Computed values

When Ge2ZnO3 (P21/m) is calculated with HSE06, the calculated bandgap energy is 1.60 eV. We ran r²SCAN-L on Sr2NbN3 (C2/c) and found that its calculated bandgap energy is 2.52 eV.